Hf2TaSe3Te3 [#8]
functional: r2SCAN+D3(BJ)
lattice constant a: 14.74 Å
lattice constant b: 3.762 Å
lattice constant c: 9.302 Å

TiPtAl [P63/mmc], neutral Al-on-Ti antisite, 36-atom cell, from the pure elements
functional: WC
remark: doubtful: it includes the strain energy of another functional's geometry
formation energy: 0.49 eV

Ba3Al4 [#71], (010) surface, thickness t = 12.7 Å
functional: r2SCAN
density of states within about 0.2 eV of the Fermi level: 0.775 states/eV per atom

Sr3BiO6 [#148], neutral strontium vacancy defect, relative to the pure elements, supercell of 40 atoms
functional: PET-OMAD-S (machine-learned potential)
formation energy: 9.58 eV

CoNi3Cu4 [#99], neutral cobalt vacancy defect, relative to the pure elements, supercell of 32 atoms
functional: r2SCAN+rVV10
remark: doubtful: it includes the strain energy of another functional's geometry
formation energy: 1.53 eV

KNiAu3C6N6 [P312], neutral H interstitial, 34-atom cell
functional: PBEsol
net spin moment of the cell: 3 μB
largest spin moment on one atom: 1.560 μB

NaAuS2O8 [#14], neutral sodium vacancy defect, 48 atoms per supercell
functional: PBEsol
net spin moment of the cell: 1 μB
largest spin moment on one atom: 0.047 μB

MgRh2Ni [#119], neutral nitrogen at an interstitial site, relative to the pure elements, supercell of 32 atoms
functional: PBEsol
formation energy: 0.18 eV

MnNi4Ge6 [#121]
functional: HSE06
calculated band gap: 0.00 eV

Ti5Se4 [#87], zirconium incorporated on the titanium sublattice (7-fold site), 1 in every 15 substituted
functional: r2SCAN+D3(BJ)+SOC
density of states within about 0.4 eV of the Fermi level: 0.740 states/eV per atom

PbCd5S3Te3 [#8], neutral sulfur antisite on the tellurium site (next to 4 Cd), 36 atoms per supercell
functional: HSE06
calculated widest gap near the Fermi level: 1.589 eV
calculated gap between filled and empty levels: 1.589 eV

K2LiSb [Cmcm], neutral Sb vacancy, 32-atom cell, from the pure elements
functional: MACE-MPA-0 (machine-learned potential)
formation energy: 2.46 eV